DFT results

When interstitial Hf in diamond cubic Si [Fd-3m] (charge +2, spin 1, about C3v symmetry, nucleus: Si with 4 Si at 2.35 to 2.36 Å, 4.53 Å from the atom with the most spin, mean of 6 alike) is calculated with r2SCAN on HSE06 geometries (remark: the ground state is unsure; the isotropic part lacks core polarization), the A_iso(²⁹Si) is -9.42 MHz and the ²⁹Si anisotropic hyperfine parameter b (with A∥ = a + 2b) is -0.18 MHz.